First-principles data

## C₁₄H₁₅ClO₂ (P2₁, #4)
r2SCAN+rVV10 results
nearest-neighbour bond length d(H–O): 0.98 angstrom
nearest-neighbour bond length d(C–H): 1.08 angstrom
nearest-neighbour bond length d(C–O): 1.23 angstrom
shortest C–C distance: 1.39 angstrom
nearest-neighbour bond length d(C–Cl): 1.74 angstrom